Calculated properties

Task: estimate the AM05 result for Ag₂Ga₂TeSe₃ [Fmm2].
Answer: mixing enthalpy with respect to P-4m2 AgGaTe₂ and P-4m2 AgGaSe₂ 7.142 meV atom⁻¹

Task: estimate the HISS result for a (11-20) slab of YAgOSe [R-3m] (slab thickness = 9.9 Å).
Answer: computed band-gap energy 2.2 eV

Q: What does HSE06+D3(BJ) give for a sheet of HgVO₃ [P-1] (2 monolayers)?
A: The CBM depth below vacuum is 5.0 eV.

Task: estimate the GGA-PBEsol result for a neutral Ge vacancy (site 1 of 2) in SnSiGe2 [Pmc21] (32-atom cell) (remark: doubtful).
Answer: cell spin magnetic moment 0.227 μB and maximum atom-resolved spin moment 0.038 μB